Computed values

Formula  Symmetry  Method  Magnetic moment [μB/atom]
Ni3Ga4Si3  Im-3m  DFT (r2SCAN)  0.00
Li2PtBi  F-43m  r2SCAN+rVV10  0.00
Cs2AgSnCl5  Ima2  DFT (r2SCAN)  0.00
Au3V8Li2H7  I4mm  DFT (PBEsol)  0.00